Simulation summary

TaPt₃Se₈ (space group C2/m), at 6 GPa by r²SCAN+D3(BJ) -> longest Se bond length in the first coordination shell 2.579 Å, volume change -11.29 %
Ba₂MnZn₂As₂O₂ (space group I4/mmm), antiferromagnetic order between adjacent (110) planes by r²SCAN -> electronic density of states near the Fermi level (within about 0.4 eV) 0.118 states/eV per atom, maximum atom-resolved spin moment 4.316 μ_B
Ga₂Zn₂O₅ (space group P3̄m1) by evGW0@r²SCAN -> computed VBM–CBM gap 3.82 eV
WCo2Zn (space group P4/mmm), -2.4% biaxial strain in the (001) plane, other dimensions held by HISS+SOC -> electronic density of states near the Fermi level (within about 0.2 eV) 0.399 states/eV per atom, mean carrier speed at the Fermi energy 6.843 10⁵ m/s
SnTiO₃ (space group I4/m) by PBEsol -> average electron effective mass 0.89 m0
Ta₂Cd (space group I4/mmm) by MS-B86bl -> electronic density of states near the Fermi level (within about 0.2 eV) 1.064 states/eV per atom, mean carrier speed at the Fermi energy 3.271 10⁵ m/s
Rb₃RhClF₅ (space group Cm) by HSE06 -> computed direct band gap 4.308 eV
SrCaNI (space group P6₃mc) by r²SCAN+D3(BJ) -> formation energy per atom -1.50 eV atom⁻¹
Cs3RbF4 (space group Im-3m) by PBEsol -> Poisson's ratio (Voigt–Reuss–Hill average) 0.336
HfFeCd₄ (space group F4̄3m) by HISS (remark: not the ground state) -> maximum atom-resolved spin moment 3.259 μ_B
Cu₂AgSn₆ (space group C2/m) by PBEsol -> volume per atom 21.9 A^3/atom
Ta2Al2O2BrCl7 (space group P1) by rev-vdW-DF2 -> formation energy per atom -1.64 eV atom⁻¹
La₂RhCuB₂N₂ (space group P4̄m2) by HSE06 -> elastic stiffness coefficient c33 236.5 GPa, elastic stiffness coefficient c44 68.39 GPa, Poisson's ratio (Voigt–Reuss–Hill average) 0.309, polycrystalline longitudinal elastic wave velocity vl 5.683 km s⁻¹, transverse sound velocity vt of the polycrystalline aggregate 2.988 km s⁻¹, Debye temperature (elastic) 415.8 K
CdMg₅Se₆ (space group P3m1) by r²SCAN -> bulk modulus B 51 GPa
UFeAs2 (space group P4/nmm), +1% uniaxial strain along [100] by r²SCAN -> electronic density of states near the Fermi level (within about 0.2 eV) 0.980 states/eV per atom, spin polarisation in the vicinity of the Fermi level 2.99 %, maximum atom-resolved spin moment 1.588 μ_B
Zr₂GeP₃ (space group P4̄m2) by HSE06 -> electronic density of states near the Fermi level (within about 0.2 eV) 0.252 states/eV per atom